| compound | space group | functional | remark | ΔH_mix relative to RbCl (Fm3̄m) and RbH (Fm3̄m) [meV per atom] |
|---|---|---|---|---|
| Rb₄HCl₃ | Pm3̄m, No. 221 | HSE06 | doubtful: it includes the strain energy of another functional's geometry | 15.67 |